Calculated properties

* Nb₃Ti₇, (100)-oriented film, thickness: approx. 13 Å, indexing: ordered cell: HSE06 hybrid DFT calculated band gap Eg 0.00 eV